DFT results

* a-HfO2 (6.7 OH/nm²), reaction O-[C2H6ClSi]* + HfCl4 → O-HfCl3* + [C2H6ClSi]Cl at a full inhibitor layer of dichlorodimethylsilane (bound by SiMe2Cl2 + H* → SiC2H6Cl* + HCl; 3.3 per nm²), less one molecule per cell,, A = 1.19 nm² per cell: r²SCAN+rVV10 (remark: an unconfirmed saddle; one patch of a glass that a learned potential made) Si–Cl distance between the reacting atoms in the transition state 2.15 Å, Hf–O distance between the reacting atoms in the transition state 1.96 Å, Si–O distance between the reacting atoms in the transition state 2.21 Å, Hf–Cl distance between the reacting atoms in the transition state 3.97 Å